## Ru2PdAl2 [Fmm2]
r²SCAN results
near-Fermi-level density of states (DOS, window half-width ≈ 0.4 eV): 0.897 states/eV per atom
largest normal-mode wavenumber at the simulation cell's Brillouin-zone center: 367.5 cm^-1

## ordered Ba3.5Ca0.5Cd [P1]
PBEsol results
near-Fermi-level density of states (DOS, window half-width ≈ 0.4 eV): 1.261 states/eV per atom
Hill-averaged shear modulus GH: 8.44 GPa
modulus of elasticity (Hill average): 20.74 GPa
largest normal-mode wavenumber at the simulation cell's Brillouin-zone center: 124.6 cm^-1
excess enthalpy over a mechanical mixture of I4/m Ca4Cd and I4/m Ba4Cd: 6.527 meV per atom
Hill-averaged Poisson ratio: 0.228

## La2TaNb3Ru6 [I4mm]
HSE03 results
near-Fermi-level density of states (DOS, window half-width ≈ 0.4 eV): 0.480 states/eV per atom

## Cu4AlGaS6 [Cm]
HISS results
near-Fermi-level density of states (DOS, window half-width ≈ 0.4 eV): 0.349 states/eV per atom

## SrNiSi2 [C2/m]
rVV10 results
near-Fermi-level density of states (DOS, window half-width ≈ 0.4 eV): 0.367 states/eV per atom

## AgInSeS [Pm]
LDA results
near-Fermi-level density of states (DOS, window half-width ≈ 0.4 eV): 0.097 states/eV per atom

## Rh3Pd3Zn3InGa2 [Cmm2]
rMS-RPBEl results
near-Fermi-level density of states (DOS, window half-width ≈ 0.4 eV): 0.338 states/eV per atom

## ZrTi5W2Zn4 [I4/mmm]
r²SCAN results
near-Fermi-level density of states (DOS, window half-width ≈ 0.4 eV): 0.831 states/eV per atom

## V4WAl [P4/mmm]
optB86b-vdW results
near-Fermi-level density of states (DOS, window half-width ≈ 0.4 eV): 0.989 states/eV per atom

## WSnSe3Te [P3m1]
OFR2 results
near-Fermi-level density of states (DOS, window half-width ≈ 0.4 eV): 0.385 states/eV per atom

## Hf2Ti2Al3 [P6/mmm]
HSE06 results
near-Fermi-level density of states (DOS, window half-width ≈ 0.4 eV): 0.403 states/eV per atom
Hill-averaged shear modulus GH: 98.04 GPa
modulus of elasticity (Hill average): 232.4 GPa
elastic stiffness c11: 255.3 GPa
elastic stiffness c12: 52.20 GPa
elastic stiffness c13: 66.44 GPa

## Zr2TiNbGe2 [P-4m2]
r²SCAN results
near-Fermi-level density of states (DOS, window half-width ≈ 0.4 eV): 0.561 states/eV per atom
largest normal-mode wavenumber at the simulation cell's Brillouin-zone center: 323.9 cm^-1
excess enthalpy over a mechanical mixture of P4/nmm ZrTiGe and P4/nmm ZrNbGe: -14.44 meV per atom

## CoSiP2 [C2]
LDA results
near-Fermi-level density of states (DOS, window half-width ≈ 0.4 eV): 0.507 states/eV per atom

## MgMnPt2 [Pmmm], at 3 GPa
rSCAN results
near-Fermi-level density of states (DOS, window half-width ≈ 0.4 eV): 0.288 states/eV per atom
maximum atom-resolved spin moment: 4.081 μ_B

## AgAuCuSbSe4 [I-4]
HSE06 results
near-Fermi-level density of states (DOS, window half-width ≈ 0.4 eV): 0.089 states/eV per atom
excess enthalpy over a mechanical mixture of I-42m Ag2CuSbSe4 and I-42m Au2CuSbSe4: -0.126 meV per atom

## Hf2ZrTi3Nb3Ga3 [Cmm2]
HSE06 results
near-Fermi-level density of states (DOS, window half-width ≈ 0.4 eV): 0.815 states/eV per atom
excess enthalpy over a mechanical mixture of P4mm HfTiNbGa and P4mm ZrTiNbGa: 0.339 meV per atom

## PtZn2Au [P4/mmm]
r²SCAN results
near-Fermi-level density of states (DOS, window half-width ≈ 0.4 eV): 0.276 states/eV per atom
largest normal-mode wavenumber at the simulation cell's Brillouin-zone center: 193.7 cm^-1
excess enthalpy over a mechanical mixture of P4/mmm PtAu3 and P4/mmm PtZn3: -237.1 meV per atom

## GaIn6N2As5 [R3m]
TASK results
near-Fermi-level density of states (DOS, window half-width ≈ 0.4 eV): 0.062 states/eV per atom

## VSSe [P3m1]
LDA results
near-Fermi-level density of states (DOS, window half-width ≈ 0.4 eV): 0.652 states/eV per atom
spin polarisation of the electronic states near the Fermi level: -7.50 %
maximum atom-resolved spin moment: 0.668 μ_B

## TiCo4Au [F-43m]
PBEsol results
remark: doubtful
near-Fermi-level density of states (DOS, window half-width ≈ 0.4 eV): 1.270 states/eV per atom
spin polarisation of the electronic states near the Fermi level: -59.78 %
Hill-averaged shear modulus GH: 85.06 GPa
modulus of elasticity (Hill average): 223.7 GPa
elastic stiffness c11: 303.3 GPa
elastic stiffness c12: 150.8 GPa

## Cu4Ni2Sn3Sb3 [R32], +1% biaxial strain in the (11-20) plane
MGGAC results
near-Fermi-level density of states (DOS, window half-width ≈ 0.4 eV): 0.384 states/eV per atom

## CaAuCuSi2 [F222]
LDA results
near-Fermi-level density of states (DOS, window half-width ≈ 0.4 eV): 0.318 states/eV per atom

## Sr2PdAlGa2 [P-6m2]
r²SCAN results
near-Fermi-level density of states (DOS, window half-width ≈ 0.4 eV): 0.571 states/eV per atom
excess enthalpy over a mechanical mixture of P-6m2 Sr2PdGa3 and P-6m2 Sr2PdAl3: -0.856 meV per atom

## RuGe [Pnma], on the lattice of NiGe
HSE06 results
near-Fermi-level density of states (DOS, window half-width ≈ 0.4 eV): 0.553 states/eV per atom
largest normal-mode wavenumber at the simulation cell's Brillouin-zone center: 342.7 cm^-1

## Ta5VPd4 [Cmmm]
r²SCAN results
near-Fermi-level density of states (DOS, window half-width ≈ 0.4 eV): 0.736 states/eV per atom
largest normal-mode wavenumber at the simulation cell's Brillouin-zone center: 242.6 cm^-1
excess enthalpy over a mechanical mixture of I4/mmm Ta3Pd2 and I4/mmm V3Pd2: 1.031 meV per atom

## Pd4Al7In [P-43m]
TM results
near-Fermi-level density of states (DOS, window half-width ≈ 0.4 eV): 0.405 states/eV per atom
excess enthalpy over a mechanical mixture of Fm-3m PdAl2 and Fm-3m PdIn2: 22.00 meV per atom

## Ta2CSeTe [Cm]
BEEF-vdW results
near-Fermi-level density of states (DOS, window half-width ≈ 0.4 eV): 0.218 states/eV per atom

## MgIn4GaO8 [R3m]
HSE06 results
near-Fermi-level density of states (DOS, window half-width ≈ 0.4 eV): 0.079 states/eV per atom
excess enthalpy over a mechanical mixture of F-43m MgGa5O8 and F-43m MgIn5O8: 13.91 meV per atom

## RuIr3 [Pm-3m]
OFR2 results
near-Fermi-level density of states (DOS, window half-width ≈ 0.4 eV): 0.933 states/eV per atom

## Ni3Se5O [R3]
rVV10 results
near-Fermi-level density of states (DOS, window half-width ≈ 0.4 eV): 0.555 states/eV per atom
Hill-averaged shear modulus GH: 23.26 GPa
modulus of elasticity (Hill average): 61.43 GPa
largest normal-mode wavenumber at the simulation cell's Brillouin-zone center: 363.9 cm^-1
Hill-averaged Poisson ratio: 0.321

## Pt4InGa3Ge4 [P-43m]
HSE06 results
near-Fermi-level density of states (DOS, window half-width ≈ 0.4 eV): 0.262 states/eV per atom

## Pt4Pd6LiCu [I4/mmm]
PBEsol results
near-Fermi-level density of states (DOS, window half-width ≈ 0.4 eV): 1.270 states/eV per atom
Hill-averaged shear modulus GH: 64.10 GPa
modulus of elasticity (Hill average): 173.3 GPa
largest normal-mode wavenumber at the simulation cell's Brillouin-zone center: 427.1 cm^-1
excess enthalpy over a mechanical mixture of P4/mmm Pt2Pd3Cu and P4/mmm Pt2Pd3Li: -10.20 meV per atom
Hill-averaged Poisson ratio: 0.352